Simulation summary

1. reaction CoCp(CO)2* → Co(CO)2* + (Cp)* on Si-terminated CoSi2(111) precovered with 5.4 CH3 per nm², 1.49 nm² cell: rev-vdW-DF2 (remark: the surface itself rearranges; DFT didn't follow the whole path) breaking Co-C bond distance at the TS 2.71 Å, transition-state imaginary-mode wavenumber with immobile slab atoms, sign dropped 62 cm-1, total net Bader charge of the adsorbed species in the TS geometry -0.84 e, E_ZPE(TS) − E_ZPE(IS) -0.03 eV